Crystal & Symmetry & Case & Theory & Remark & Result \\
\hline
trigonal Na3InCl6 (0001) & P-31c, No. 163 & 6.2 Å thick film & mTASK & - & electron affinity 1.43 eV \\
Co1 In12 Ni1 & I4/mmm, No. 139 & - & r²SCAN & - & atomic volume 23.2 Å³ per atom \\
Ni1 Rh3 & I4/mmm, No. 139 & - & PBEsol & - & longitudinal sound speed in the polycrystalline material 6.198 km s⁻¹; polycrystalline transverse sound velocity 3.428 km s⁻¹; Debye temperature from elastic constants 485.9 K \\
As3 Pd4 Sr2 & I-4m2, No. 119 & - & r2SCAN+D3(BJ)-ATM & doubtful & average DOS within approximately ±0.2 eV of the Fermi level 0.458 states/eV per atom \\
Sc3Pt2 & P-3m1 & (10-10) surface, 15.7 Å film & WC & - & work function 3.78 eV \\
Ga3 In1 O8 Pb2 & R-3m, No. 166 & - & r²SCAN & - & atomic volume 13.2 Å³ per atom \\
Lu2VBiO8 & I-4 & - & HSE06 & - & ΔE_f -2.50 eV per atom \\
Ag2 Ba1 Ga1 Ge1 (100) & P4/nmm, No. 129 & 4.5 Å thick film & HSE06 & - & theoretical band gap 0.00 eV \\
PbSn5Te6 & C2/m & - & HSEsol & doubtful & conduction-band effective mass 0.12 m₀ \\
WSTe & - & neutral W-on-Te antisite in a sheet, 48-atom cell & r2SCAN+rVV10 & doubtful & ionization potential (IP) 5.18 eV \\
Ca4 Co1 Mg2 Rh3 & C2, No. 5 & - & PBEsol & - & net magnetic moment μ 0.10 Bohr magnetons per atom \\
Au3 Mg2 Y3 Zn1 & Cm, No. 8 & neutral v_{Au} center (next to 2 Mg, 6 Y and 1 Zn), pure-element reservoirs, 27-atom supercell & PBEsol & doubtful: it relaxed to a cell whose proportions differ from the given one's by over 8% & formation energy 2.51 eV \\
In4S2SeTe3 & Imm2 & - & HSE06 & doubtful: it includes the strain energy of another functional's geometry & ΔE_f -0.24 eV per atom \\
In4P2AsSb & Pm & - & B3LYP & - & theoretical widest band gap in the vicinity of the Fermi level 0.533 eV; theoretical energy separation between the highest filled and lowest empty states 0.533 eV \\
Ru2CuAl3 & - & (010) film, about 12 Å thick ({110} on the underlying cubic axes), with W for the outermost Ru & HISS & - & average DOS within approximately ±0.2 eV of the Fermi level 0.275 states/eV per atom \\
Cu3 Sr1 & R-3m, No. 166 & Ag_{Cu} center (site 1 of 2), 4.17% Ag substitution & r²SCAN & - & unit cell dimension a 4.207 Å; unit cell dimension c 15.71 Å; mean distance between the dopant and its 6 nearest neighbours 2.539 Å; lattice volume change on a per-atom basis 1.226 % \\